formula & space group & functional & bulk modulus [GPa] \\
\hline
Ti6ZrMoC4 & R3m & SevenNet-l3i5 (machine-learned potential) & 130 \\
CsRbLi$_4$Cl$_6$ & C2/m, no. 12 & DFT-PBEsol & 24 \\
Zr$_2$AgIn & Cmmm, no. 65 & DFT-PBEsol & 111 \\
LiHfIrGe & F-43m & DFT-PBEsol & 166 \\